First-principles data

* SiH(NMe2)3 adsorbed on bare GaAs(110), adsorbed without dissociation, 0.74/nm²: HSE06-D3//r2SCAN+rVV10 (remark: the same calculation in r2SCAN+rVV10 missed its lab check) adsorption energy (negative if bound) -1.21 eV
* rutile (O2Ti), point defect Ta_Ti, charge 0, spin 1/2, about C2v symmetry, nucleus: Ti with 6 O at 2.00 to 2.03 Å, with the most spin: PBEsol on HSE06 geometries (remark: hardly checked against measurements for such a metal; the defect's images may have set the spin's place; the orbital term is left out, and may be large) axial ⁴⁷Ti hyperfine coupling b (A∥ = a + 2b) 6.23 MHz
* SiGe (F-43m) with Zn on 3.12% of the Si sites (7.3×10²⁰ cm⁻³), ordered alloy, periodic array of neutral dopants, at the undoped r2SCAN lattice, no spin-orbit coupling: LAK on r2SCAN geometries (remark: not checked against measurements) shift on doping of the lowest level into which the valence band edge splits -0.590 eV, spectral weight of the lowest level into which the valence band edge splits 19 %, shift on doping of the second-lowest level into which the valence band edge splits 0.293 eV, spectral weight of the second-lowest level into which the valence band edge splits 79 %
* O3 adsorbed on a clean 4H-SiC (11-20) slab, adsorbed without dissociation, 0.93/nm²: ωB97M-V//r2SCAN+rVV10 (remark: the same calculation in r2SCAN+rVV10 missed its lab check; at best metastable, as a reacted form is lower in r2SCAN+rVV10) adsorption energy (negative if bound) -4.71 eV
* amorphous multicomponent oxide with In, Ga and Zn cations in a mole ratio of 4:1:1, O atom (bonded to 2 In, 1 Ga and 1 Zn; 3.08 Å from the defect) at an O vacancy with one H 3.7 Å away (charge -1; as H on metal; the missing O was bonded to 4 In; the metals nearest to the vacant site are Ga at 1.7 Å, In at 1.7 Å, In at 1.8 Å, In at 3.2 Å and Zn at 3.6 Å): r2SCAN meta-GGA (remark: not checked against measurements; a learned potential made the glass; it may ionize in a larger cell; metals trap two of the electrons, and in HSE06 such forms are almost never as stable as charge +1; without the cell's charged background, about 0.2 eV higher per unit of positive charge; with the core hole its sign may differ) initial-state O 1s binding-energy shift (relative to its element's mean in the defect-free film) 0.24 eV, initial-state O 1s binding-energy shift (relative to the same atom without the defect) -0.11 eV
* SiH2I2 adsorbed on the PF3-precovered (2.6 nm⁻²), Ni/Si-terminated NiSi(111) surface, 1.16 nm² surface supercell: optB88-vdW//rev-vdW-DF2 (remark: the same calculation in rev-vdW-DF2 missed its lab check on clean surfaces; it may split as it lands) adsorption energy (negative if bound) -0.58 eV
* a free-standing (-111) film of 3 cation layers cut from monoclinic (P21/c) HfO2, with 4 H2O taken up on each face per 44 Å² cell: r2SCAN+rVV10 (remark: not checked against measurements; some molecules are loosely bound and turn easily; sensitive to the arrangement of H; the k-mesh can miss a band edge) electron affinity (from the bulk band edge, mean of both faces) 0.93 eV
* amorphous multicomponent oxide with In, Ga and Zn cations in a mole ratio of 5:1:6, O atom (bonded to 1 In, 1 Ga and 2 Zn; to 1 In and 3 Zn without the defect; 3.43 Å from the defect) at an O vacancy (charge 0; the missing O was bonded to 4 Zn; nearest metals Zn at 1.6 Å, Zn at 1.6 Å, Zn at 1.7 Å, Zn at 2.1 Å and Ga at 3.5 Å): HSE06 on r2SCAN geometries (remark: such values missed their lab check; a learned potential made the glass) quadrupole coupling C_Q of ¹⁷O 2.64 MHz
* orthorhombic CMo2 in Pbcn, no. 60, point defect Sn_i: r2SCAN meta-GGA (remark: not checked against measurements) solution energy (against bulk Sn) 7.47 eV
* CF2 on α-cristobalite SiO2(101) with 4.9 NH2/nm², adsorbed without dissociation, 0.61/nm²: r2SCAN+rVV10 (remark: the surface is metastable, as it has a lower form; at best metastable, as a reacted form is lower in r2SCAN+rVV10) shortest bond from adsorbate C to surface N 1.54 Å, largest change in C-F bond length on adsorption 0.101 Å
* lone titanium adatom on monolayer MoSe2: transition-state theory on rev-vdW-DF2 with r2SCAN+rVV10's prefactor (remark: the same calculation in r2SCAN+rVV10 missed its lab check on barriers; a closer site of lower spin may have been missed) rate per path of hopping in the easiest direction (25 °C) 31000 s⁻¹, rate per path of hopping in the easiest direction (100 °C) 1.7e+06 s⁻¹, rate per path of hopping in the easiest direction (250 °C) 1.5e+08 s⁻¹, rate per path of hopping in the easiest direction (400 °C) 1.9e+09 s⁻¹
* corundum (Al2O3), nearest-neighbor Cl_O–Zr_Al pair, charge 0, spin 1, about C1 symmetry, nucleus: Cl with 3 Al at 2.11 to 2.26 Å and 1 Zr at 2.35 Å, part of the defect, 2.35 Å from the atom with the most spin: PBEsol on HSE06 geometries (remark: the ground state is unsure; the isotropic part lacks core polarization; in a test radical the isotropic part was over 25% off the all-electron value) isotropic ³⁵Cl hyperfine coupling a -3.02 MHz, axial ³⁵Cl hyperfine coupling b (A∥ = a + 2b) 1.41 MHz
* pre-reaction complex of the gas-phase protolysis Zn(C2H5)2 + (CH3)3CNH2 → Zn((CH3)3CNH)(C2H5) + C2H6, total electron spin 0: ωB97X-D3(BJ) entropy at 298 K and 1 bar relative to the separated reactants -176.6 J/(mol K), total Hirshfeld charge on the first reactant's atoms -0.20 e
* amorphous In-Ga-Zn oxide (In:Ga:Zn = 2:1:1), O atom (neighbours Ga at 1.90 Å (which has 3 O), Zn at 1.91 Å (4 O), In at 2.12 Å (5 O); 2.48 Å from the defect) at an O vacancy holding one H (charge -1; as H on metal; the missing O was bonded to 1 In, 1 Ga and 1 Zn; nearest metals Ga at 1.5 Å, In at 1.8 Å, Zn at 2.1 Å, In at 3.6 Å and In at 3.6 Å): r2SCAN meta-GGA (remark: such values missed their lab check; a learned potential made the glass; it may ionize in a larger cell; metals trap two of the electrons, and in HSE06 such forms are almost never as stable as charge +1) quadrupole coupling C_Q of ¹⁷O 4.66 MHz, field-gradient asymmetry η 0.62
* β-Si3N4(0001) with 6.0 Si-H and 6.0 NH per nm², O atom (in OH; bonded to H, and to Si of the surface; donating an H bond to N) of reacted O3 (split into OH (with H from the slab, on Si), O (on Si) and O (on N)), areal coverage of 0.67 per square nanometer: r2SCAN+rVV10 (remark: other products may be lower) bond length O-H 0.97 Å, bond length O-Si (to the surface) 1.62 Å, hydrogen-bond length from H to its acceptor (donated to N) 1.92 Å, height above the adsorbate-free surface's top heavy atom 1.2 Å
* hexagonal NNb in P-6m2, no. 187, vacancy-mediated Os diffusion, Nb sublattice, paired with V_Nb, rich limits at the elemental references or the onset of spontaneous vacancy formation, other compounds not considered: optB86b-vdW on r2SCAN geometries (remark: the same calculation in r2SCAN missed its lab check; diffusion in real samples may be far faster) activation energy of diffusion with equilibrium vacancies (Nb-rich) 5.96 eV, activation energy of diffusion with equilibrium vacancies (N-rich) 3.29 eV
* magnesium- and hafnium-codoped wurtzite AlN, with 8.33% and 8.33% of cation sites occupied, respectively, (0001) film, εxx = εyy = +3%, single SQS cell (Al40Mg4Hf4N48), lowest unconstrained switching pathway found, 48 f.u. switched: HSE06 on r2SCAN+rVV10 geometries computed band gap (at the transition state) 3.61 eV
* gas-phase reaction TiBr3I + HI → TiBr2I2 + HBr: ωB97X-D3(BJ) Ti-I distance (new bond in the first product) 2.49 Å, Ti-I Mayer bond order (new bond in the first product) 1.33, Hirshfeld charge on the Ti in the first product 0.24 e, H-Br distance (new bond in the second product) 1.42 Å, H-Br Mayer bond order (new bond in the second product) 0.99
* amorphous multicomponent oxide with In, Ga and Zn cations in a mole ratio of 2:3:1, O atom (bonded to 1 In, 1 Ga and 1 Zn; 3.73 Å from the defect) at an O vacancy holding one H (charge -1; as H on metal; the missing O was bonded to 2 In, 1 Ga and 1 Zn; nearest metals In at 1.7 Å, Zn at 2.2 Å, Ga at 2.3 Å, In at 3.1 Å and Ga at 3.4 Å): LAK on r2SCAN geometries (remark: such values missed their lab check; a learned potential made the glass; it may ionize in a larger cell; metals trap two of the electrons, and in HSE06 such forms are almost never as stable as charge +1) quadrupole coupling C_Q of ¹⁷O 2.98 MHz
* AlN, nearest-neighbor S_N–Sc_Al pair, lowest-energy configuration for each charge state: DD-r2SCAN (remark: not checked against measurements) transition level above valence band (+1/0) 5.44 eV, pressure coefficient of the transition level's height above the valence band (+1/0) 8 meV/GPa, pressure coefficient of the transition level's depth below the conduction band (+1/0) 36 meV/GPa
* Ge, nearest-neighbor Ga_Ge–In_Ge pair, total magnetization (μB): 1 for q = -1, 0 for q = -2: DD-r2SCAN (remark: the pair isn't bound at some charges) mass-weighted displacement ΔQ between the charge states (-1/-2) 2.00 amu^½ Å, largest displacement of an atom between the charge states (-1/-2) 0.08 Å
* bare Pd(111), N atom (in NH2; bonded to 2 H, and to 2 Pd of the surface) of the adsorbed product of the step NH3 → NH2* + H* (NH3 dissociates at a bond to H), coverage 0.95 per nm²: r2SCAN ΔSCF on r2SCAN+rVV10 geometries (remark: not checked against measurements; the product may have lower forms) core-level N 1s binding-energy shift (relative to N bonded to 3 H in gaseous NH3, after adding the adsorbate-free surface's work function) -2.51 eV, initial-state part of the N 1s shift (relative to N bonded to 3 H in gaseous NH3, after adding the adsorbate-free surface's work function) 2.57 eV, final-state (screening) part of the N 1s shift (relative to N bonded to 3 H in gaseous NH3, after adding the adsorbate-free surface's work function) -5.08 eV
* interstitial O near the interface of SiO2 on the polar faces of 4H-SiC, 0.6 Å into the amorphous SiO2 from interface 2, the C face, (000-1), of 4H-SiC against SiO2, bonded to 1 C + 2 Si at charge +2, bonded to 2 Si at charge -2: r2SCAN meta-GGA (remark: one site in one model; the same calculation in HSE06 missed its lab check) transition level above valence band of 4H-SiC (0/-2) 2.39 eV
* amorphous In-Ga-Zn oxide (In:Ga:Zn = 1:3:2), O atom (bonded to 2 In and 1 Ga; 2.63 Å from the defect) at an O vacancy (charge +2; the missing O was bonded to 2 Ga; nearest metals Ga at 1.6 Å, Ga at 2.7 Å, Zn at 2.8 Å, Ga at 3.1 Å and In at 3.5 Å): r2SCAN meta-GGA (remark: such values missed their lab check; a learned potential made the glass; includes a lasting rearrangement of the glass) quadrupole coupling C_Q of ¹⁷O 5.35 MHz, field-gradient asymmetry η 0.55